Calculated properties

Co-Ni-Al compound CoNiAl₂ (P4/mmm, No. 123), (110) face, 6.0 Å film
functional: DFT (PBE)
DOS within ~0.2 eV of EF: 0.698 states/eV per atom

(111) CaF2-type FeSi₂ surface, 15.6 Å film
functional: RPBE
DOS within ~0.2 eV of EF: 0.875 states/eV per atom
maximum spin magnetic moment on a single atom: 0.011 μB

TiNbSi₄ (titanium niobium silicide) (F222, No. 22)
functional: DFT (PBEsol)
DOS within ~0.2 eV of EF: 0.257 states/eV per atom

NiPd (R-3m), (11-20) surface, 3.9 Å film
functional: DFT-LDA
DOS within ~0.2 eV of EF: 1.898 states/eV per atom
spin polarisation in the vicinity of the Fermi level: -74.21 %
maximum spin magnetic moment on a single atom: 0.916 μB

In-Bi compound InBi (P4/nmm, No. 129), (100) face, 9.8 Å film
functional: WC
remark: doubtful
DOS within ~0.2 eV of EF: 0.396 states/eV per atom

CrTe, (10-10) film, about 10 Å thick
functional: DFT (PBEsol)
DOS within ~0.2 eV of EF: 0.589 states/eV per atom
spin polarisation in the vicinity of the Fermi level: 34.66 %
maximum spin magnetic moment on a single atom: 3.527 μB

Ni-Ag compound NiAg (P-6m2, No. 187)
functional: r2SCAN meta-GGA
remark: doubtful
DOS within ~0.2 eV of EF: 0.991 states/eV per atom
⟨vF⟩: 3.246 10⁵ m/s
maximum spin magnetic moment on a single atom: 0.402 μB

Ni-Cu-Al compound NiCu₂Al₃ (P-3m1, No. 164), (10-10) face, 14.3 Å film
functional: optB86b-vdW
DOS within ~0.2 eV of EF: 0.262 states/eV per atom

NbW2Si6 (Fmmm)
functional: rev-vdW-DF2
DOS within ~0.2 eV of EF: 0.275 states/eV per atom

WMoTe₄ (tungsten molybdenum telluride) (Pmn2₁, No. 31), sheet, 2 layers
functional: optB88-vdW
DOS within ~0.2 eV of EF: 0.217 states/eV per atom

Sr₂AuC (strontium gold carbide) (Cmcm, No. 63), (001) face, 5.0 Å film
functional: DFT (PBEsol)
DOS within ~0.2 eV of EF: 1.469 states/eV per atom

(10-10) V₃CN₂ surface (P-3m1, No. 164), 7.6 Å film
functional: DFT-LDA
DOS within ~0.2 eV of EF: 0.673 states/eV per atom